Simulation summary

Within PBEsol ΔSCF on r2SCAN geometries, the S–H complex (S_C–Hᵢ) in 4H-SiC (space group P6₃mc) (4H polytype, charge +1, on the C site with 4 Si at 1.89 Å, atom: S with 4 Si at 2.17 to 2.34 Å, part of the defect) (remark: such values missed their lab check, which had only other elements) is found to have a S 2p XPS chemical shift vs. S on the C site (q = +2) of -0.78 eV.
Within HSE06 ΔSCF on r2SCAN geometries, the S–vacancy complex (S_As–V_Ga) in GaAs (charge -2, atom: S with 3 Ga at 2.37 Å, part of the defect) (remark: such values missed their lab check, which had only other elements; one k-point can split like atoms by about 0.3 eV) is found to have a S 2p XPS chemical shift vs. S on the As site (q = +1) of -1.25 eV.
An S atom (bonded to 3 Mo at 2.36 to 2.37 Å; 0.7 Å from the defect's centre; 1.7 Å into the monolayer MoS2 from the interface) at an S vacancy (charge -1; spin moment 1 μB; 1.5 Å into the monolayer MoS2 from the interface) in a stack of monolayer MoS₂ capped with amorphous SiO₂ was studied in PBEsol ΔSCF on HSE06+D3(BJ) geometries (remark: atoms' shifts narrowly missed their lab check; one small model of the interface; the mean of any spin-split line; includes a wider rearrangement of the stack; atoms move off their sites), where its ΔEB(S 2p) relative to the mean defect-free monolayer MoS₂ line equals -0.39 eV.